Task: estimate the revPBE result for orthorhombic ordered Ge0.5Si0.5O2 [Cmmm] (+3% [010] uniaxial strain) (remark: doubtful: it includes the strain energy of another functional's geometry).
Answer: total energy per atom referenced to zero strain -3.101 meV per atom